Ge$_4$SeS$_3$ (Pm), Pm chemical order, 50% hetero-pairs
functional: r²SCAN+rVV10
E − E(Cm ordering): -1.727 meV per atom

ordered Al₀.₂₅Ga₀.₇₅Te₀.₂₅Se₀.₂₅S₀.₅ (P1, #1), P1 order with 0% unlike pairs
functional: r²SCAN+D3(BJ)
E − E(Cm ordering): 32.28 meV per atom

Ag$_2$CdSnSe$_3$Te (Amm2)
functional: r²SCAN
E − E(Cm ordering): 35.90 meV per atom

Li$_2$HgGeS$_3$Se (Cc)
functional: HSE
E − E(Cm ordering): 8.548 meV per atom

Ga$_4$SeS$_3$ (Pm)
functional: r²SCAN+D3(BJ)
E − E(Cm ordering): -0.077 meV per atom

Cu$_3$AsS$_3$Se (Ama2)
functional: r²SCAN-L
remark: doubtful: it includes the strain energy of another functional's geometry
E − E(Cm ordering): 3.184 meV per atom

W$_2$AlInS$_8$ (C2/m), C2/m chemical order, 0% hetero-pairs
functional: r²SCAN
E − E(Cm ordering): 9.868 meV per atom

FeCo$_3$Pd (P1), P1-ordered
functional: HSE
remark: doubtful: it includes the strain energy of another functional's geometry
E − E(Cm ordering): -2.007 meV per atom